1. isolated Co adatom on Ru(0001) with 25% Zr in the top layer: RPBE (remark: not checked against measurements; the added element's arrangement is assumed) lowest-barrier direction's hop activation energy 0.960 eV
2. a single Ti adatom on bare wurtzite ZnO(10-10): GGA-PBEsol (remark: the same calculation in r2SCAN+rVV10 missed its lab check on barriers; a lower site may have been missed; the adatom is metastable, as it's lower once it enters or rearranges the surface; it may sink or react before it hops) lowest-barrier direction's hop activation energy 1.314 eV
3. a single P adatom on monolayer 1T-SnS2: GGA-PBEsol (remark: the same calculation in r2SCAN+rVV10 missed its lab check on barriers) lowest-barrier direction's hop activation energy 0.544 eV
4. single O atom adsorbed on monolayer 1T-HfS2: HSE06//r2SCAN+rVV10 (remark: the same calculation in r2SCAN+rVV10 missed its lab check on barriers; the adatom is metastable, as it's lower once it enters or rearranges the surface; it may sink or react before it hops) lowest-barrier direction's hop activation energy 1.578 eV
5. isolated Mo adatom on Al(111) with 25% Ge in the top layer: GGA-PBEsol (remark: not checked against measurements; the adatom is metastable, as it's lower once it enters or rearranges the surface; functionals disagree on its spin; the added element's arrangement is assumed) lowest-barrier direction's hop activation energy 0.432 eV
6. single Ag adatom on 1L h-BN: r2SCAN+rVV10 in VASP (remark: this method missed its lab check on barriers; the search for paths was incomplete) lowest-barrier direction's hop activation energy 0.006 eV
7. Bi adatom on Ag(100): GGA-PBEsol (remark: the same calculation in r2SCAN+rVV10 missed its lab check on barriers) lowest-barrier direction's hop activation energy 0.684 eV, exchange diffusion barrier with a surface atom 0.780 eV
8. Ga/β-Si3N4(0001) (single adatom, clean surface): rev-vdW-DF2 (remark: the same calculation in r2SCAN+rVV10 missed its lab check on barriers; the adatom is metastable, as it's lower once it enters or rearranges the surface; the surface is metastable, as it has a lower form) lowest-barrier direction's hop activation energy 0.427 eV
9. a single Na adatom on diamond(111), with one H on each top C atom: r2SCAN+rVV10 (remark: this method missed its lab check on barriers; a barrier under about 0.01 eV isn't resolved) lowest-barrier direction's hop activation energy 0.001 eV
10. Ir adatom on Au(100): r2SCAN+rVV10 (remark: this method missed its lab check on barriers; the adatom is metastable, as it's lower once it enters or rearranges the surface; functionals disagree on its spin) lowest-barrier direction's hop activation energy 1.422 eV, exchange diffusion barrier with a surface atom 0.145 eV
11. Mn adatom on Pd(111): RPBE (remark: the same calculation in r2SCAN+rVV10 missed its lab check on barriers; the slab's magnetism may be an artefact) lowest-barrier direction's hop activation energy 0.106 eV
12. a single W adatom on Pt(100): r2SCAN+rVV10 (remark: this method missed its lab check on barriers; a lower site may have been missed; the adatom is metastable, as it's lower once it enters or rearranges the surface; it may sink or react before it hops) lowest-barrier direction's hop activation energy 2.381 eV, exchange diffusion barrier with a surface atom 0.078 eV